First-principles data

formula & case & functional & remark & nuclear quadrupole coupling constant C_Q of ¹⁷O [MHz] \\
\hline
amorphous-phase InGaZnO4 & O atom (bonded to 2 In, 1 Ga and 1 Zn; 3.20 Å from the defect) at an O vacancy holding one H (charge -1; as H on metal; the missing O was bonded to 2 In and 1 Zn; nearest metals In at 1.9 Å, Zn at 2.2 Å, In at 2.2 Å, Ga at 3.3 Å and Ga at 3.6 Å) & HSE06 on r²SCAN geometries & such values missed their lab check; a learned potential made the glass; it may ionize in a larger cell; metals trap two of the electrons, and in HSE06 such forms are almost never as stable as charge +1; includes a lasting rearrangement of the glass & 3.13 \\